When the (001) surface plane of Ru2NaKO6 (C2/c, No. 15) (d_slab = 13.7 Å) is calculated with r2SCAN meta-GGA (remark: not the ground state; doubtful), the valence band maximum below the vacuum level is 4.65 eV.
When the (110) surface of SnGe3 (I-42d) (4.2 Å film, hydrogen-capped) is calculated with GGA-PBEsol, the valence band maximum below the vacuum level is 4.87 eV.
When the (010) surface plane of ZnHg4CdS6 (Cm, No. 8) (d_slab = 12.2 Å) is calculated with r2SCAN+SOC, the valence band maximum below the vacuum level is 5.97 eV.
We ran vdW-DF-cx on a 2D form of ScPoBr (Pmmn, No. 59) (1 monolayer) and found that its valence band maximum below the vacuum level is 4.76 eV.
We ran DFT-LDA on the (100) surface plane of RbCl3 (P-1, No. 2) (d_slab = 11.0 Å) and found that its valence band maximum below the vacuum level is 6.99 eV.
We ran HSE06 hybrid DFT on a thin (100)-oriented layer of AlBiO3 (film thickness ~8 Å, plane indexed on the ordered lattice, La replacing the outermost Bi atoms) and found that its valence band maximum below the vacuum level is 6.28 eV.
We ran r2SCAN meta-GGA on the (100) surface plane of GaIn4P2As3 (C2, No. 5) (d_slab = 9.3 Å) and found that its valence band maximum below the vacuum level is 4.67 eV.
We ran TM on a 2D form of SnZrS4 (Cm, No. 8) (1 monolayer) and found that its valence band maximum below the vacuum level is 6.64 eV.